First-principles data

## orthorhombic RhCo (space group #59), (100) surface, 5.2 Å thick
optB88-vdW results
magnetic moment: 1.20 μ_B/atom

## trigonal TaNbCN (space group #156)
DFT-r2SCAN results
average DOS within approximately ±0.4 eV of the Fermi level: 0.484 states/eV per atom

## trigonal ordered In0.125Ga0.625Al0.25Se (space group #156)
PBE+D3(BJ) results
theoretical largest E_g near the Fermi energy: 0.906 eV
theoretical HOMO-LUMO gap: 0.906 eV

## rhombohedral RbYS2 (space group #166), (11-20) surface, 4.1 Å thick
MACE-MPA-0 (machine-learned potential) results
specific surface energy: 0.42 J/m²